Simulation summary

Compound, System, Method, Remark, Result
otherwise H-covered Si(110), "reaction GeH3Cl(g) → GeH3* + Cl* (dissociative adsorption) at two bonded surface atoms (bare Si and bare Si), 1.25 nm² cell", RPBE//r2SCAN+rVV10, not checked against measurements, "adsorption energy before reaction, E(adsorbed) − E(separated) 0.13 eV; E(product) − E(separated reactants) -1.85 eV"
bare β-Si3N4(0001), "reaction SiMe3(NMe2) → SiMe3* + NMe2* (dissociative adsorption), 1.50 nm² cell", HSE06-D3(BJ)//r2SCAN+rVV10, not checked against measurements, "adsorption energy before reaction, E(adsorbed) − E(separated) -2.62 eV; E(product) − E(separated reactants) -3.68 eV"
amorphous HfO2 surface with an F coverage of 6.7 nm⁻², "ligand transfer F* + HCOOH → HCOO* + HF, which hands HCOO to a top Hf atom (originally bonded to 5 F and 1 O), 1.19 nm² surface cell", HSE06-D3(BJ)//r2SCAN+rVV10, "not checked against measurements; one patch of a glass that a learned potential made; the surface is metastable, as it has a lower form", "E_ads of the reactant prior to reaction (more negative = stronger binding) -1.44 eV; energy of the separated products relative to the separated reactants -0.15 eV; reaction energy to the adsorbed products, referenced to the separated reactants, excluding desorption -0.71 eV; E_des(product) 0.56 eV; ΔE (separated reactants → separated products, most stable surface structure found) -0.22 eV"
Si0.5Ge0.5(100)-(2×1) with one F per dimer atom, "etch step (*Ge)SiF3 + H(g) → *Ge• + SiHF3(g) (H• breaking the last Si-Ge back bond, from the Si side; once the site has reacted with 2 F2), one Si at the site coordinated before the step to F at 1.56, 1.59 and 1.59 Å and Ge at 2.36 Å, 1.22 nm² simulation cell", rev-vdW-DF2//r2SCAN+rVV10, not checked against measurements; one random arrangement of the alloy, E_ads of the reactant prior to reaction (more negative = stronger binding) -0.06 eV; energy of the separated products relative to the separated reactants -1.90 eV